Calculated properties

Formula	Method	Remark	Reaction energy (each species adsorbed separately) [eV]
the reaction Al(C2H5)(Cp)* → Al(C2H5)* + (Cp)* on Al/Co-terminated CoAl(110)	r2SCAN+rVV10//rev-vdW-DF2	this method puts whole depositions too far uphill; the slab's lower magnetic state isn't used	0.25